formula & symmetry & system & functional & remark & result \\
\hline
LiSiB & Pnma & (100) slab & DFT-r2SCAN & - & E_vac − E_F 2.84 eV \\
molybdenum aluminum boride MoAlB4 & P6/mmm & - & DFT-r2SCAN & - & D_calc 5.36 g/cm^3; cohesive energy E_c 5.84 eV/atom; electronic DOS g(E_F) 0.383 per eV per atom \\
barium palladium hafnium oxide Ba2PdHfO6 & Fm-3m & - & r2SCAN+rVV10 & - & shear modulus 107 GPa; modulus of elasticity in tension 266 GPa \\
ordered Mg5.75Zn0.25SbAsN2 & Amm2 & - & DFT-r2SCAN & - & magnetic moment 0.00 μ_B/atom \\
intermetallic HgAl4 & P21/m & (001) slab & PET-MAD & - & non-dissociative H2O adsorption energy for structures optimised and evaluated with a machine-learning interatomic potential -0.20 eV \\
La3Mg3HfNbO12 & Ia-3 & - & DFT-r2SCAN & - & B_0 141 GPa \\
Ag2CdSiSe2S2 & C2 & - & DFT-r2SCAN & - & shear modulus 16 GPa; modulus of elasticity in tension 43 GPa \\
intermetallic AuZnGa & F-43m & - & DFT-r2SCAN & - & shear modulus 12 GPa; modulus of elasticity in tension 34 GPa \\
TlCrReO8 & P-3 & (0001) surface & band alignment in G0W0 (on r2SCAN's bands) & - & E_vac − E_VBM (G0W0, lowest-energy surface) 10.14 eV; EA (G0W0) 6.32 eV \\
copper magnesium oxide Cu2Mg7O9 & I4/mmm & - & r2SCAN+U & the magnetic order is undecided & magnetic moment 0.00 μ_B/atom \\
lutetium yttrium copper oxide LuY2CuO6 & P2/c & neutral O vacancy defect (Vac_O) & DFT-r2SCAN & - & ΔM_tot per vacancy 2 μ_B \\
Ag4CdHf2OF12 & C2/m & - & r2SCAN+rVV10 & - & magnetic moment 0.00 μ_B/atom \\